Calculated properties

[PBE+D3(BJ)] In3AlO6 (R3, No. 146): calculated bandgap = 1.48 eV
[HSE06@PBE] LaYGa2O6 (P4/mmm), at 6 GPa: calculated bandgap = 4.80 eV
[GW (G0W0@PBEsol)] zinc-blende CuCl (F-43m, No. 216): calculated bandgap = 1.40 eV; vs expt.: band gap 3.4 eV (direct)
[DFT (PBE)] Ba10InAl10Bi (Pmm2), +2.4% biaxial strain in the (001) plane, other dimensions held: calculated bandgap = 0.00 eV
[PBE0] PbCd5S2Se4 (Cm, No. 8), ε_[010] = +0.75%, uniaxial: calculated bandgap = 2.15 eV
[PBE0] Ge3Si5 (Pmm2, No. 25), +3% biaxial strain in (001), no Poisson relaxation (remark: doubtful: the step to a band edge, which was taken from another method's bands, may not hold here): calculated bandgap = 1.46 eV
[RPBE] LiBaAs (P-6m2, No. 187), (0001) in-plane biaxial strain of -2.4%: calculated bandgap = 0.67 eV
[DFT-LDA] SrCl2 (Pnnm, No. 58), constrained to the CaCl2 lattice: calculated bandgap = 5.16 eV; vs expt.: unstrained SrCl2 (Fm-3m): band gap 7.5 eV